silicon-doped Ga2O3 in the α (R-3c) phase (Si on 3.12% of Ga sites, 1.3×10²¹ Si atoms per cm³) (regularly spaced neutral dopants, constrained to the pristine r2SCAN cell, no SO coupling) was studied in HSE06 on r²SCAN geometries (remark: this method missed its lab check), where its Fermi level position above the VBM equals 5.756 eV, its electron Drude effective mass equals 0.416 mₑ and its bare plasma energy equals 2.07 eV.
Within HSE06 on r²SCAN+rVV10 geometries, AlN (wurtzite), Y content 25% of all cation sites, adjacent basal planes filled in turn by Y (stress: 0, cell: Al36Y12N48, polarization switching: homogeneous, path: via layered hexagonal) is found to have a theoretical band-gap energy (at the transition state) of 2.58 eV.
Within HSE06 on r²SCAN geometries, an O atom (bonded to 1 Ga and 3 Zn; to 3 Zn without the defect; 1.97 Å from the defect) at interstitial H (charge -1; as a hydroxyl; nearest metals Zn at 2.4 Å, Zn at 2.5 Å, Zn at 2.6 Å, Zn at 2.6 Å and Ga at 3.2 Å) in Ga-Zn-O in the amorphous phase (Ga:Zn at. ratio 1:2) (remark: such values missed their lab check; a learned potential made the glass; metals trap two of the electrons, and in HSE06 such forms are almost never as stable as charge +1; includes a lasting rearrangement of the glass) is found to have a ¹⁷O quadrupole coupling constant (C_Q) of -1.72 MHz.
Within rev-vdW-DF2, the surface reaction HCHO_ads → CH2_ads + O_ads on Mo(110) with 8.9 × 10¹⁴ cm⁻² of preadsorbed Cl (1.12 nm² surface supercell) (remark: not checked against measurements; the layer rearranges into a higher form than its reference, and a lower one may exist) is found to have a ΔE_rxn (species adsorbed separately) of -1.38 eV.
A knocked-on nitrogen atom in Si2N2O (disilicon dinitride oxide) (sinoite structure, c < b < a, PKA bonded to 3 Si, 200-atom supercell, 0 K, recoil along [0.71 -0.33 1], 32° from the direction to a bonded neighbor, impact parameter 0.9 Å with the Si atom 1.4 Å ahead) was studied in r²SCAN molecular dynamics (remark: this method missed its lab check in oxides; from the kinematics of one head-on collision with a free atom), where its threshold Xe ion energy for any lasting displacement damage equals 81.5 eV and its threshold electron energy for any lasting knock-on damage equals 157 keV.
Within ωB97X-D3(BJ), the gas-phase proton-transfer reaction CoCl2 + CH3OH → Co(CH3O)Cl + HCl is found to have a d(Co–O) of the new bond in the first product of 1.72 Å, a MBO(Co–O) for the new bond in the first product of 1.02, a Hirshfeld stockholder charge on the first product's cobalt atom of 0.45 e, a length of the newly formed H–Cl bond in the second product of 1.28 Å and a Mayer bond order (MBO) of the newly formed H–Cl bond in the second product of 0.99.
An O atom (neighbours Ga at 1.82 Å (which has 4 O), Zn at 1.93 Å (4 O), Zn at 1.96 Å (3 O); 2.5 Å from the defect) at an O vacancy (charge 0; the missing O was bonded to 1 Ga and 3 Zn; nearest metals Zn at 1.5 Å, Zn at 1.6 Å, Zn at 1.6 Å, Ga at 2.6 Å and Zn at 3.2 Å) in Ga-Zn-O in the amorphous phase (Ga:Zn at. ratio 1:5) (convolved with a 1 eV broadening function, energies calibrated on the observed peak of ZnO) was studied in r²SCAN with half a core hole (remark: not checked against measurements; a learned potential made the glass), where its cross section at the 1st of 2 maxima in the O K-edge NEXAFS spectrum equals 0.95 Mb and its absolute height of the 2nd of 2 peaks in the oxygen K-edge absorption spectrum equals 0.59 Mb.
Within r²SCAN on HSE06 geometries, Ga on Hf's site next to Ta on Hf's site in HfZrO4 (Pc) (polar orthorhombic phase, Hf and Zr in alternate (001) planes, charge +1, spin 1/2, about C1 symmetry) (remark: a lower, rearranged state exists) is found to have a combined contribution of all gallium atoms to the net spin magnetisation of -0.01 electrons, a combined contribution of all hafnium atoms to the net spin magnetisation of -0.01 electrons, a combined contribution of all oxygen atoms to the net spin magnetisation of 1.03 electrons, a combined contribution of all tantalum atoms to the net spin magnetisation of 0.00 electrons and a combined contribution of all zirconium atoms to the net spin magnetisation of -0.02 electrons.
Be on the Si site next to P on the C site in 4H-silicon carbide (P63mc, #186) (4H polytype, charge 0, spin 1/2, on the hexagonal site of Si and the quasi-cubic site of C, about C1 symmetry, nucleus: P with 1 Be at 2.12 Å and 3 Si at 2.16 to 2.17 Å, part of the defect and with the most spin) was studied in r²SCAN on HSE06 geometries, where its Voronoi atomic spin population ρ equals 0.218 electrons.
Within optB86b-vdW on r²SCAN geometries, Na in an interstitial position in IrSi (iridium monosilicide) (Pnma, #62) (remark: not checked against measurements; it pushes an atom of Ir off its site) is found to have a dissolution energy of Na, referenced to bulk Na of 3.01 eV.
the association complex formed by WH2Cl3 and AlH3 in the gas phase before they exchange ligands to yield WH3Cl2 and AlH2Cl (multiplicity = 2) was studied in PW6B95-D3(BJ)//ωB97X-D3(BJ) (remark: not checked against measurements; a structure keeps a stray imaginary mode; strong spin-orbit coupling is left out), where its H(298 K) − ΣH(free reactants, 298 K) equals -124.7 kJ mol⁻¹.
A Ga atom (bonded to 6 O; 3.69 Å from the defect) at interstitial H (charge -1; as a hydroxyl; nearest metals Ga at 2.4 Å, Ga at 2.5 Å, Ga at 2.6 Å, Ga at 3.1 Å and Ga at 3.2 Å) in Ga-Zn-O in the amorphous phase (Ga:Zn at. ratio 5:1) was studied in LAK on r²SCAN geometries (remark: such values missed their lab check; a learned potential made the glass; metals trap two of the electrons; includes a lasting rearrangement of the glass), where its nuclear quadrupole coupling constant C_Q of ⁷¹Ga equals 20.0 MHz.
An In atom (bonded to 5 O; 3.65 Å from the defect) at an O vacancy (charge 0; the missing O was bonded to 2 In, 1 Ga and 1 Zn; nearest metals In at 1.4 Å, Ga at 1.7 Å, In at 2.5 Å, Zn at 2.6 Å and In at 3.5 Å) in a-InGaZnO (In:Ga:Zn = 10:1:1) was studied in DFT (r2SCAN) (remark: not checked against measurements; a learned potential made the glass; with the core hole its sign may differ), where its In 1s XPS binding energy shift (initial-state approximation) referenced to the mean of all In sites in the defect-free film equals 0.48 eV and its defect-induced initial-state shift in the In 1s binding energy of the same atom equals -0.08 eV.
Within DFT (r2SCAN), an O vacancy with added H near the interface of amorphous HfO2 on amorphous Al2O3 (5.5 Å into the amorphous HfO2 from interface 1) (remark: one site in one model; includes a wider rearrangement of the stack; not checked against measurements) is found to have an E_B, positive when bound, relative to interstitial H 5.8 Å deep in amorphous HfO2, E_F = E_CBM of amorphous HfO2 of -0.11 eV.
the gas-phase oxidative addition WCp2 + GeH4 → WH(GeH3)Cp2 was studied in ωB97M-V//ωB97X-D3(BJ) (remark: this method missed its lab check on activation energies; spin-contaminated; strong spin-orbit coupling is left out), where its ΔH‡(298 K) relative to separated reactants on the singlet surface equals 26.6 kJ mol⁻¹.
A Hf atom (in a molecule with no bond to the surface; bonded to 4 N) of intact adsorbed Hf(NEt2)4 on β-Si3N4(0001) with 6.0 NH2 and 6.0 NH per nm² (coverage 0.67 per nm²) was studied in r²SCAN+rVV10, where its shortest Hf–N bond equals 2.04 Å, its maximum Hf–N bond length equals 2.06 Å and its height above the topmost non-hydrogen atom of the adsorbate-free surface equals 3.8 Å.